DFT results

[DFT-PBEsol] V₄ZnAlC₂ (space group P6̄m2, no. 187): resistivity at 300 K = 40.2 μΩ cm
[DFT-PBEsol] LaW2Al4 (space group I4/mmm): resistivity at 300 K = 29.7 μΩ cm
[DFT-r2SCAN] ScIrCu₆ (space group Fm3̄m, no. 225): resistivity at 300 K = 49.1 μΩ cm
[DFT-r2SCAN] Be₂Ru (space group P6₃/mmc, no. 194): resistivity at 300 K = 41.8 μΩ cm
[DFT-PBEsol] TiSiSb (space group P4/nmm, no. 129): resistivity at 300 K = 20.7 μΩ cm
[DFT-PBEsol] MgZr₃ (space group I4/mmm, no. 139): resistivity at 300 K = 51.1 μΩ cm
[DFT-r2SCAN] V4Ga2CN (space group P-3m1): resistivity at 300 K = 23.9 μΩ cm
[DFT-r2SCAN] Nb₄B₂SnS (space group P6̄m2, no. 187): resistivity at 300 K = 23.4 μΩ cm
[DFT-PBEsol] BaRhIrAl2 (space group I-4m2): resistivity at 300 K = 23.1 μΩ cm
[DFT-PBEsol] Mo, +1.5% strain applied along the [001] axis: resistivity at 300 K = 5.5 μΩ cm [experimental value: unstrained Mo (bcc, Im-3m): resistivity 5.4 μΩ cm (ideal (bulk) value)]
[DFT-PBEsol] Mg₂TaIn (space group P4/mmm, no. 123): resistivity at 300 K = 11.6 μΩ cm
[DFT-PBEsol] Pt3Cu (space group Cmmm): resistivity at 300 K = 5.5 μΩ cm
[DFT-PBEsol] Mo₃Ru₅ (space group P6̄m2, no. 187): resistivity at 300 K = 19.3 μΩ cm
[DFT-PBEsol] TaNbSi3C5 (space group P3m1), at 1.5 GPa: resistivity at 300 K = 141.6 μΩ cm
[DFT-PBEsol] NbPt (space group P4/nmm): resistivity at 300 K = 14.2 μΩ cm
[DFT-PBEsol] CoNi2Si6 (space group P-3m1): resistivity at 300 K = 7.6 μΩ cm